Q: What does PBE give for a neutral N vacancy (V_N) (next to 3 Mo and 3 W) in WMo3N4 (space group P-3m1) (32-atom supercell)?
A: The average DOS within approximately ±0.4 eV of the Fermi level is 0.426 states/eV per atom.

Task: estimate the PBE result for a neutral Cu vacancy (V_Cu) in Cu3Sn (space group P63/mmc) (24-atom supercell).
Answer: average DOS within approximately ±0.4 eV of the Fermi level 0.286 states/eV per atom

Q: What does LDA+SOC give for Ti3Ta2Nb3C4 (space group P3m1) (remark: doubtful: the average over energy may be far from the value at the Fermi level itself, and can even change the other way)?
A: The average DOS within approximately ±0.4 eV of the Fermi level is 0.711 states/eV per atom.

Task: estimate the PBEsol result for a substitutional Bi impurity at the Sn site (Bi_Sn) in SnGeSb2 (space group I-42d) (with 25% bismuth) (remark: doubtful: the k-mesh, or the interpolation on it, may be too coarse).
Answer: average DOS within approximately ±0.4 eV of the Fermi level 0.482 states/eV per atom